NbSe<sub>3</sub> (space group P2<sub>1</sub>/m) was studied in r²SCAN+rVV10, where its shear modulus equals 27 GPa and its Young's modulus equals 68 GPa. Experimentally, it has a Young's modulus of 250 GPa (298 K, along chain axis, vibrating reed).
Within DFT (PBEsol), AlZnNa (space group Pnma) is found to have a shear modulus of 26 GPa and a Young's modulus of 65 GPa.